We ran r2SCAN meta-GGA on the Ag-doped (11-24)[1-100] symmetric tilt GB in hcp Ru (replacing Ru at the most compressed boundary site, coverage of one solute atom per 0.65 nm²) (remark: this method missed its lab check) and found that its E_seg relative to a substitutional site in bulk Ru (negative if bound) is -0.13 eV.